Crystal; Space group; System; Theory; Remark; Result
gray antimony (Sb); -; +0.5% biaxial strain in the (11-20) plane; r2SCAN; doubtful: the k-mesh, or the interpolation on it, may be too coarse; DOS near E_F (about ±0.2 eV) 0.052 states/eV per atom
cubic intermetallic ZrRhCuSn; F4̄3m; -; rev-vdW-DF2; -; theoretical electronic band gap 0.00 eV
Sr2PI; P-3m1; -; PBEsol; without LO-TO splitting; highest-frequency Γ mode without LO–TO splitting 240 cm^-1
SrHgAsH; P3m1; -; PBEsol; -; bulk elastic modulus 50 GPa
Pd2GeO6; C2/m; -; LDA+U; -; atomic volume 10.7 A^3/atom
Hf2TiS2Se4; C2/m; -; rVV10; -; "G_Hill 23.75 GPa; E_VRH 58.80 GPa; Voigt-Reuss-Hill Poisson ratio ν_VRH 0.238"
TiRu2Pt2Al3; P4mm; -; r2SCAN-L; -; atomic volume 14.2 A^3/atom
Be4Se3O; P-43m; -; GFN1-xTB (tight binding); -; "G_Hill 65.22 GPa; E_VRH 158.8 GPa; highest zone-center phonon frequency of the computed cell 652.4 cm^-1; Voigt-Reuss-Hill Poisson ratio ν_VRH 0.217; isotropic aggregate V_P 6.665 km s⁻¹; shear sound speed (polycrystalline) 4.006 km s⁻¹"